Simulation summary

NbPtS2Se2 (P-3m1) by r2SCAN+D3(BJ) → density ρ 6.778 g cm⁻³, average nearest-neighbour interatomic distance 2.494 Å, length of lattice vector a 3.543 Å, c-axis lattice parameter 11.50 Å, ⟨d⟩ from the Nb site to its 6 NNs 2.509 Å
L12 PdCu3 (Pm-3m) by optB88-vdW (remark: without LO-TO splitting) → maximum zone-center phonon frequency (no LO-TO splitting) 229 1/cm
B4CO4 (I-4) by SCAN → formation enthalpy -1.9 eV per atom
Co2RhNi3Mg6 (#71), -1% biaxial strain in the (001) plane by r2SCAN (remark: without LO-TO splitting) → maximum zone-center phonon frequency (no LO-TO splitting) 357 1/cm
Zr2MoPd (#123) by HSE06 → lowest Γ-point phonon frequency excluding acoustic modes (imaginary reported as negative) 71.77 1/cm
InGaN2 (#8) by r2SCAN → arithmetic mean of the Voigt and Reuss shear moduli 77.71 GPa, modulus of elasticity (Hill average) 201.0 GPa, highest phonon frequency at q = 0 for the cell used in the calculation 651.9 1/cm, mixing enthalpy with respect to P63mc InN and P63mc GaN 59.58 meV/atom, νH 0.293, Vickers hardness predicted by an empirical model 11.73 GPa
CaZrIr2 (#123) by HSE12 → cell volume per atom 19 Å³/atom
Ag2Au3Sn (#1) by PBEsol → DOS within ~0.4 eV of EF 0.264 states/eV per atom, highest phonon frequency at q = 0 for the cell used in the calculation 153.3 1/cm, mixing enthalpy with respect to R32 Au5Sn and R32 Ag5Sn -36.58 meV/atom
In4Al2AsSb5 (#156), -2% biaxial strain in the (0001) plane by r2SCAN+D3(BJ) → strain energy 8.825 meV/atom, direction-averaged in-plane stress σip (positive for tension) -2.304 GPa
HfPt2Au (#123) by r2SCAN → DOS within ~0.2 eV of EF 0.878 states/eV per atom, average electron speed at the Fermi level 2.536 10⁵ m/s, Drude ħω_p (rms average over x, y and z) 3.471 eV, intraband plasma energy for polarisation parallel to the basal plane 2.930 eV, free-carrier plasma energy in the c direction 4.356 eV, ρ0λ averaged over transport directions 13.61 10⁻¹⁶ Ω m²
SrAuF5 (#2), on the lattice of CaAuF5 by r2SCAN (remark: without LO-TO splitting) → maximum zone-center phonon frequency (no LO-TO splitting) 610 1/cm
Au4Ca4Bi3Sb (#215) by PET-MAD-S 1.6 (machine-learned potential) → formation enthalpy -0.8 eV per atom
IrRh5Co4 (Cmmm) by r2SCAN (remark: not the ground state; doubtful) → cell volume per atom 13 Å³/atom
Al2AsSbO8 (#65) by MACE-MPA-0 (machine-learned potential) → lowest Γ-point phonon frequency excluding acoustic modes (imaginary reported as negative) 149.8 1/cm
Cu2InBTe3Se (P1) by PET-MAD-S 1.6 (machine-learned potential) → formation enthalpy -0.2 eV per atom
YZr2Rh3 (#123) by PBEsol → formation enthalpy -0.8 eV per atom
In2O3 (#58) by HSE06 → calculated VBM–CBM gap 2.4 eV; vs measured: In2O3 (bixbyite): band gap 2.7 eV (approximate, at zone centre, ARPES)
TaIrCu (#44) by r2SCAN → lowest Γ-point phonon frequency excluding acoustic modes (imaginary reported as negative) 110.9 1/cm
Li2PbCl4 (#12) by r2SCAN → static dielectric constant ε0 9
Sr2LaNbO6 (#87) by r2SCAN → formation enthalpy -3.3 eV per atom
YZn2Ge2 (#164) by MACE-MPA-0 (machine-learned potential) → cell volume per atom 21 Å³/atom
Hf2MoAg (#225) by r2SCAN (remark: without LO-TO splitting) → maximum zone-center phonon frequency (no LO-TO splitting) 175 1/cm
Sr2AsBr (R-3m), +3.6% biaxial strain in the (0001) plane by LDA → calculated VBM–CBM gap 1.1 eV
TaCoIrAl (Pmmm) by MACE-MPA-0 (machine-learned potential) (remark: without LO-TO splitting) → maximum zone-center phonon frequency (no LO-TO splitting) 343 1/cm